Calculated properties

Formula; Symmetry; Case; Functional; N(E) within ~0.2 eV of EF [states/eV per atom]; Strain energy [meV per atom]; σ_uniaxial (tensile > 0) [GPa]
Nb2VN3; R32; +1.6% uniaxial strain along [1-100]; PBEsol; 0.147; 3.614; 7.511